formula & space group & system & method & remark & result & lab value \\
\hline
zinc-blende CdS & F-43m & +0.5% uniaxial strain along [001] & DFT-LDA & - & calculated band gap 0.8 eV & unstrained CdS (sphalerite, F-43m): band gap = 2.42 eV (298 K) \\
rhombohedral InAuSb & R-3m, #166 & - & hybrid DFT (HSE06) & - & calculated band gap 0.0 eV & - \\
rhombohedral Li2RbAsBr6 & R-3, #148 & in the RbLi2SbBr6 lattice & DFT (r2SCAN) & - & lowest optical phonon at the zone centre (negative if imaginary) 37.14 cm⁻¹; mean electronic relative permittivity 3.175; long-wavelength refractive index (mean over directions) 1.782; birefringence (extraordinary less ordinary index) -0.240 & - \\
B4P2AsSb & Amm2 & at 2.5 GPa & DFT (r2SCAN) & - & volume 13 Å³/atom & - \\
cubic ZnO2 (zinc peroxide) & Pa-3, #205 & - & DFT (PBEsol) & - & volume 10 Å³/atom & - \\
cubic AlCu2Ru & F-43m, #216 & - & DFT-LDA & - & density of states within about 0.2 eV of the Fermi level 0.357 states/eV per atom; mean Fermi velocity 5.201 10⁵ m/s & - \\
orthorhombic Hf2PbSrS5O & Imm2, #44 & - & DFT (PBEsol) & doubtful & mean electronic relative permittivity 9.416; long-wavelength refractive index (mean over directions) 3.069 & - \\
monoclinic ordered GaP0.6As0.4 & Cm, #8 & - & DFT (PBEsol) & doubtful & mean electronic relative permittivity 11.74; long-wavelength refractive index (mean over directions) 3.426 & - \\
tetragonal Ag2BeSiTe4 & I-4, #82 & - & DFT (PBEsol) & doubtful & mean electronic relative permittivity 11.04; mean lattice thermal conductivity at 300 K 2.335 W/(m K); lattice thermal conductivity across the c axis at 300 K 2.432 W/(m K); lattice thermal conductivity along the c axis at 300 K 2.140 W/(m K); mean lattice thermal conductivity at 300 K with a single isotope of each element 2.359 W/(m K); long-wavelength refractive index (mean over directions) 3.322 & - \\
CsCl-type GaCo & - & - & DFT (r2SCAN) & without LO-TO splitting & highest zone-center phonon frequency 245 cm-1 & - \\
Mg2LaZnHg & Cmcm & - & PET-OMat-S (machine-learned potential) & doubtful: the cell and its end members may not have kept one structure & energy of mixing from Mg2LaZn2 and Mg2LaHg2 in the I4/mmm structure 2.864 meV/atom & - \\
BVO4 & I41/amd & - & PET-MAD-S 1.6 (machine-learned potential) & without LO-TO splitting & highest zone-center phonon frequency 1006 cm-1 & - \\